DFT results

We ran DFT-r2SCAN on IrO2 [P42/mnm] (rutile-type structure, in tension along [001], other stresses relaxed) and found that its small-strain Young's modulus is 525 GPa.